Calculated properties

Calculations on a shorted FeCAP made of (001)-oriented Pca21 Hf0.5Zr0.5O2 and (111)-oriented, titanium-terminated TiN electrodes (8 cation planes thick, ordered alloy, rock-salt TiN strained to fit the film, abrupt single-domain model, polarization counted from cubic fluorite, polarized from bottom to top, with one added O atom in the top electrode, one per 79 Å², neutral cell, planes counted from the interface that the polarization points away from) with r2SCAN+rVV10 (remark: not checked against measurements; an electrode reconstructed; the defect may be spread over several sites; the film became distorted at an interface) yield a DOS(EF) of cation plane 7 of 0.055 per eV per cation and a DOS(EF) of cation plane 8 of 0.26 per eV per cation.
Calculations on a shorted FeCAP made of (001)-oriented Pca21 ZrO2 and (111)-oriented, titanium-terminated TiN electrodes (8 cation planes thick, rock-salt TiN strained to fit the film, abrupt single-domain model, polarization counted from cubic fluorite, with 1/2 F added for each outermost cation at its top interface, polarized away from the top interface, planes counted from the interface that the polarization points away from) with r2SCAN+rVV10 (remark: not checked against measurements) yield a DOS(EF) of cation plane 7 of 0.11 per eV per cation and a DOS(EF) of cation plane 8 of 0.36 per eV per cation.
Calculations on a shorted capacitor of wurtzite Al0.67Sc0.33N (0001) between W(110) electrodes (8 cation planes thick, ordered alloy with zigzag chains of the rarer cation, bcc W strained to fit the film, abrupt single-domain model, with 1/3 N removed for each outermost cation at its top interface, polarized away from the top interface, planes counted from the interface that the polarization points away from) with r2SCAN+rVV10 (remark: not checked against measurements) yield a DOS(EF) of cation plane 7 of 0.0097 per eV per cation and a DOS(EF) of cation plane 8 of 0.044 per eV per cation.
With r2SCAN+rVV10, we obtain for (001)-oriented polar orthorhombic ZrO2 (space group Pca2_1) between short-circuited (110)-oriented tungsten electrodes (8 cation planes thick, bcc W strained to fit the film, abrupt single-domain model, polarization counted from cubic fluorite, with 1/2 H added for each outermost cation at its top interface, polarized away from the top interface, planes counted from the interface that the polarization points away from) (remark: not checked against measurements) a DOS(EF) of cation plane 7 of 0.0084 per eV per cation and a DOS(EF) of cation plane 8 of 0.21 per eV per cation.